{"formula": "Ag2Zn2In2TeSe5", "sg": "P1", "xc": "HISS", "enthalpy of mixing ΔH_mix from the Cm end members AgZnInTe3 and AgZnInSe3 [meV/atom]": 6.904}